Calculations on Bi3Se4 [R-3m] (+1.6% uniaxial strain along [1-100]) with LDA (remark: doubtful) yield an E_strained − E_unstrained of -0.172 meV/atom. Calculations on monoclinic KO3Cl (+0.75% shear deformation between [100] and [010]) with PBEsol yield an E_strained − E_unstrained of 0.044 meV/atom and a τ_shear of 0.111 GPa. With PET-OMAD-S (machine-learned potential), we obtain for half-Heusler titanium cobalt antimonide (biaxially strained by -2% in the (111) plane) an E_strained − E_unstrained of 10.25 meV/atom and a mean in-plane stress (negative in compression) of -5.068 GPa. With PET-OMAD-S (machine-learned potential), we obtain for cubic cesium lead bromide (+3% strain along [110], no Poisson relaxation) an E_strained − E_unstrained of 3.339 meV/atom and an applied uniaxial stress (σ > 0 for tension) of 0.866 GPa. With PET-MAD-S 1.6+D3(BJ) (machine-learned potential), we obtain for orthorhombic ordered In0.5Al0.5P0.5As0.5 [Pmm2] (biaxially strained by +2.4% in the (001) plane) an E_strained − E_unstrained of 7.807 meV/atom and a mean in-plane stress (negative in compression) of 2.159 GPa. With EAM (force field), we obtain for CoAgCuAl [I-4m2] (+1% biaxial strain in the (001) plane) an E_strained − E_unstrained of 0.986 meV/atom and a mean in-plane stress (negative in compression) of 1.074 GPa. With LDA, we obtain for half-Heusler zirconium nickel tin [F-43m] (biaxially strained by -1% in the (001) plane) an E_strained − E_unstrained of 3.616 meV/atom and a mean in-plane stress (negative in compression) of -3.254 GPa. Calculations on CsSnBr2I [Amm2] (-2% uniaxial strain along [001]) with PBE+D3(BJ) yield an E_strained − E_unstrained of 1.261 meV/atom and an applied uniaxial stress (σ > 0 for tension) of -0.486 GPa. Calculations on monoclinic ordered Ge0.4Si0.6 [Cm] (biaxially strained by -3% in the (010) plane) with GFN1-xTB (tight binding) yield an E_strained − E_unstrained of 20.05 meV/atom and a mean in-plane stress (negative in compression) of -4.565 GPa. Calculations on tetragonal bismuth tantalate [I41/amd] (under uniaxial strain of -1% in the [001] direction) with PET-OMAD-S+D3(BJ) (machine-learned potential) yield an E_strained − E_unstrained of 0.962 meV/atom and an applied uniaxial stress (σ > 0 for tension) of -1.980 GPa. Calculations on tetragonal niobium oxytrichloride [P-421m] (under uniaxial strain of +3.6% in the [100] direction) with r²SCAN+D3(BJ) yield an E_strained − E_unstrained of 0.718 meV/atom and an applied uniaxial stress (σ > 0 for tension) of 0.380 GPa. Calculations on monoclinic Sr2MgB2O6 [C2/m] (biaxially strained by +1.5% in the (010) plane) with PBE yield an E_strained − E_unstrained of 2.620 meV/atom and a mean in-plane stress (negative in compression) of 2.632 GPa. Calculations on rhombohedral In2CTe [R3m] (biaxially strained by +0.5% in the (0001) plane) with PET-MAD-S 1.6 (machine-learned potential) yield an E_strained − E_unstrained of 0.472 meV/atom and a mean in-plane stress (negative in compression) of 0.619 GPa. With PBEsol, we obtain for tetragonal perovskite lead titanate (under uniaxial strain of +0.8% in the [110] direction) an E_strained − E_unstrained of 0.503 meV/atom and an applied uniaxial stress (σ > 0 for tension) of 1.412 GPa. Calculations on orthorhombic potassium niobate (+2% (100) biaxial strain, out-of-plane dimension fixed) with PET-OMat-S (machine-learned potential) yield an E_strained − E_unstrained of 4.964 meV/atom and a mean in-plane stress (negative in compression) of 2.631 GPa. Calculations on trigonal AlBN2 [P3m1] (biaxially strained by -3% in the (0001) plane) with PET-OMat-S (machine-learned potential) yield an E_strained − E_unstrained of 30.04 meV/atom and a mean in-plane stress (negative in compression) of -20.52 GPa.